First-principles data

PBEsol run on Pt₇Ni [No. 10], -2% biaxial strain in the (001) plane finished: total magnetic moment per atom = 0.18 μB/atom
PET-OMat-S (machine-learned potential) run on Fe₂RuNi [No. 123] (remark: not the ground state) finished: polycrystalline shear modulus in the Voigt-Reuss-Hill approximation = 49.99 GPa, Hill-averaged Young's modulus = 135.4 GPa, elastic stiffness constant C11 = 175.3 GPa, elastic stiffness constant C12 = 163.8 GPa, elastic stiffness constant C13 = 119.9 GPa, elastic stiffness constant C33 = 236.5 GPa
r²SCAN run on K₄Cl₃Br [No. 166] finished: volume = 32.3 A^3/atom
PBEsol run on TiTa [No. 65], +3% uniaxial strain along [100] finished: volume = 17.1 A^3/atom